Calculations on a Zn substitutional on Sc in magnesium scandium selenide spinel (in the growth that favours it most) with r2SCAN with HSE06 band edges (remark: further charges may be stable) yield a formation energy (E_F = E_g/2) of 1.02 eV.
With HSE06, we obtain for the (001) surface plane of monoclinic Sr2Co(BO3)2 (C2/m, No. 12) (Sr-terminated, with 2 O beneath, from the bulk band edges) an electron affinity χ of -0.11 eV.